First-principles data

non-crystalline Al$_{2}$O$_{3}$ with an areal fluorine density of 7.2 atoms nm⁻², bis(ethylbenzene)molybdenum adsorbed, simulation cell cross-section 2.22 nm² | r2SCAN+rVV10 (remark: one patch of a glass that a learned potential made; the slab has a lower form) | shortest distance from the molecule's C to the surface's Al: 2.26 Å | net Bader charge of the adsorbed molecule: 0.10 e